crystal, system, theory, Bader effective charge of an individual O atom at a distance of 3.8 Å from the defect center [e], Bader effective charge of an individual O atom at a distance of 5.3 Å from the defect center [e], Bader effective charge of an individual O atom at a distance of 5.9 Å from the defect center [e]
monoclinic HfO₂, "Al-Li pair (Al_Hf–Liᵢ), charge state 0", r²SCAN, -1.36, -1.29, -1.30